Calculated properties

rhombohedral MoAl$_5$ (R32, rhombohedral)
functional: v2-sregTM
density of states within about 0.4 eV of the Fermi energy: 0.262 states/eV per atom

monoclinic HfZr$_2$TaSe$_8$ (P2/m, monoclinic), Sb$_\text{Se}$ center (site 3 of 4), on 1 of 16 sublattice sites
functional: DFT-HSE06
density of states within about 0.4 eV of the Fermi energy: 0.207 states/eV per atom

WTiMo2S8 (No. 156)
functional: GFN1-xTB (tight binding)
remark: doubtful: it relaxed to a cell whose proportions differ from the given one's by over 8%
density of states within about 0.4 eV of the Fermi energy: 0.254 states/eV per atom

monoclinic Pd$_7$InSb$_2$As$_2$ (C2/m, monoclinic), P$_\text{As}$ center, on 1 of 8 sublattice sites
functional: DFT-r2SCAN
density of states within about 0.4 eV of the Fermi energy: 0.326 states/eV per atom

tetragonal Ti$_2$TaRu$_4$Al (P4/mmm, tetragonal)
functional: DFT-PBEsol
density of states within about 0.4 eV of the Fermi energy: 0.214 states/eV per atom

tetragonal Ba$_2$Zn$_4$AlSn$_3$ (P-4m2, tetragonal)
functional: r2SCAN+SOC
density of states within about 0.4 eV of the Fermi energy: 0.278 states/eV per atom

tetragonal TaVRh$_6$ (P4/mmm, tetragonal)
functional: HSE12s
density of states within about 0.4 eV of the Fermi energy: 0.392 states/eV per atom

orthorhombic Pt$_4$LiCu$_{11}$ (Pmmm, orthorhombic), middle dopant pair
functional: HISS
density of states within about 0.4 eV of the Fermi energy: 0.220 states/eV per atom

orthorhombic Pt$_2$GeBi (Pbcm, orthorhombic)
functional: OFR2
density of states within about 0.4 eV of the Fermi energy: 0.451 states/eV per atom

orthorhombic GeSi$_8$C$_3$ (Pmm2, orthorhombic), Ge$_\text{C}^{0}$ center (next to 1 C), 24-atom supercell
functional: revTPSS
density of states within about 0.4 eV of the Fermi energy: 0.102 states/eV per atom

monoclinic Mg$_2$Ru$_2$P (C2/m, monoclinic), O$_\text{i}^{0}$ center, 30-atom supercell
functional: DFT-r2SCAN
density of states within about 0.4 eV of the Fermi energy: 0.387 states/eV per atom

orthorhombic NbPt$_2$ (Immm, orthorhombic), Cd$_\text{Nb}$ center, on 1 of 9 sublattice sites
functional: DFT-r2SCAN
density of states within about 0.4 eV of the Fermi energy: 0.580 states/eV per atom

rhombohedral Pb$_2$Si$_4$CGe$_5$ (R3, rhombohedral)
functional: SG4
density of states within about 0.4 eV of the Fermi energy: 0.301 states/eV per atom

CsCl-type TiCo, Au$_\text{Ti}$ center, on 1 of 16 sublattice sites
functional: DFT-r2SCAN
density of states within about 0.4 eV of the Fermi energy: 0.545 states/eV per atom
degree of spin polarisation around E$_F$: 62.52 %
net μ$_{spin}$ per cell: 12.49 Bohr magnetons
max. atomic spin moment m$_s$: 1.399 Bohr magnetons

Zr2Nb2WC5 (Cm), neutral W-on-Nb antisite (site 2 of 2), 30-atom cell
functional: DFT-r2SCAN
density of states within about 0.4 eV of the Fermi energy: 0.293 states/eV per atom

tetragonal Rh$_3$In (I4/mmm, tetragonal), Ni$_\text{Rh}$ center (site 2 of 2), with 6.67% nickel
functional: DFT-HSE06
density of states within about 0.4 eV of the Fermi energy: 0.583 states/eV per atom

Mn2PtNi9 (Cmmm), neutral Ni vacancy (site 3 of 4), 24-atom cell
functional: DFT-PBEsol
density of states within about 0.4 eV of the Fermi energy: 1.356 states/eV per atom
degree of spin polarisation around E$_F$: -12.75 %
net μ$_{spin}$ per cell: 22.74 Bohr magnetons
max. atomic spin moment m$_s$: 3.228 Bohr magnetons

Ni4In3Bi3 (Pm), Mn substituting for Ni (site 3 of 4), 12.5% Mn
functional: DFT-r2SCAN
density of states within about 0.4 eV of the Fermi energy: 0.554 states/eV per atom
degree of spin polarisation around E$_F$: -5.93 %
net μ$_{spin}$ per cell: 3.869 Bohr magnetons
max. atomic spin moment m$_s$: 3.790 Bohr magnetons

tetragonal TiCoNi$_2$Al$_4$ (P4/mmm, tetragonal), V$_\text{Al}^{0}$ center, 32-atom supercell
functional: r2SCAN+rVV10
density of states within about 0.4 eV of the Fermi energy: 0.535 states/eV per atom

monoclinic Ba$_4$PdSeI$_2$ (P2/m, monoclinic)
functional: DFT-HSE06
density of states within about 0.4 eV of the Fermi energy: 0.590 states/eV per atom

rhombohedral Y$_8$NSe$_3$S$_3$ (R-3m, rhombohedral)
functional: DFT-PBEsol
density of states within about 0.4 eV of the Fermi energy: 0.392 states/eV per atom

cubic potassium trifluorocuprate(II) (KCuF$_3$) (Pm-3m, cubic)
functional: MS-PBEl
density of states within about 0.4 eV of the Fermi energy: 0.338 states/eV per atom

Zr5Te6 (P-3m1)
functional: GAM
density of states within about 0.4 eV of the Fermi energy: 0.594 states/eV per atom

orthorhombic Co$_5$PtAl$_6$ (Cmmm, orthorhombic)
functional: DFT-r2SCAN
density of states within about 0.4 eV of the Fermi energy: 0.382 states/eV per atom
degree of spin polarisation around E$_F$: 37.28 %
max. atomic spin moment m$_s$: 0.757 Bohr magnetons

rhombohedral Ba$_3$SrMg$_8$ (R3m, rhombohedral), Sn$_\text{Mg}$ center (site 4 of 4), on 1 of 32 sublattice sites
functional: DFT-r2SCAN
density of states within about 0.4 eV of the Fermi energy: 0.785 states/eV per atom

orthorhombic InGaSbBi (I2$_1$2$_1$2$_1$, orthorhombic)
functional: rSCAN
density of states within about 0.4 eV of the Fermi energy: 0.063 states/eV per atom

Cr3Si-type V$_3$Pt
functional: DFT-PBEsol
density of states within about 0.4 eV of the Fermi energy: 1.226 states/eV per atom
Voigt–Reuss–Hill shear modulus: 106.1 GPa
Hill Young's modulus E$_H$: 277.5 GPa
C11: 431.3 GPa
C12: 144.8 GPa
C44: 86.68 GPa

TiVMoCo (P4mm), Fe substituting for Co, 1 in 8
functional: DFT-r2SCAN
remark: doubtful
density of states within about 0.4 eV of the Fermi energy: 0.797 states/eV per atom
degree of spin polarisation around E$_F$: 15.34 %
net μ$_{spin}$ per cell: 4.621 Bohr magnetons
max. atomic spin moment m$_s$: 1.913 Bohr magnetons

HfFeCo4 (F-43m), Ni substituting for Co, 1 in 16
functional: HSE03
remark: doubtful: the cells may be in different spin or electronic states, so their differences needn't come from the stated change
density of states within about 0.4 eV of the Fermi energy: 0.448 states/eV per atom
degree of spin polarisation around E$_F$: -24.96 %
net μ$_{spin}$ per cell: 37.35 Bohr magnetons

monoclinic TaCrMo$_4$C$_4$ (P2/m, monoclinic)
functional: r2SCAN+rVV10
density of states within about 0.4 eV of the Fermi energy: 0.550 states/eV per atom
degree of spin polarisation around E$_F$: 12.20 %
max. atomic spin moment m$_s$: 2.106 Bohr magnetons
alloy formation enthalpy from the R-3m parent compounds TaMo$_2$C$_2$ and CrMo$_2$C$_2$: 16.04 meV per atom

MnNi2Al3 (P4/mmm), Tl substituting for Al (13-fold site), 1 in 12
functional: TM
density of states within about 0.4 eV of the Fermi energy: 0.483 states/eV per atom
degree of spin polarisation around E$_F$: -1.83 %
net μ$_{spin}$ per cell: 10.3 Bohr magnetons
max. atomic spin moment m$_s$: 2.679 Bohr magnetons

cubic V$_3$Ni (Pm-3n, cubic)
functional: TPSS
density of states within about 0.4 eV of the Fermi energy: 1.347 states/eV per atom